formula  symmetry  case  theory  mean atomic volume [Å^3/atom]
C3H2N2S  P1, No. 1  -  r2SCAN+D4  14.6
TiMnP  P-62m  no spin  r2SCAN  12.3